PET-MAD-S 1.6 (machine-learned potential) run on TiV₂N₃ (space group #139) finished: volume = 9.0 A^3/atom
Tersoff (force field) run on Si₅Ge₃ (space group #215), (110) in-plane biaxial strain of -3% finished: strain energy Es = 24.24 meV/atom, mean in-plane stress σ∥ (positive = tensile) = -6.386 GPa
PBE+U run on Li₄V₃GaO₈ (space group #12) finished: net magnetization = 0.12 μB per atom
GFN1-xTB (tight binding) run on In₂Ga₃AlN₆ (space group #8) finished: bulk modulus B0 = 91 GPa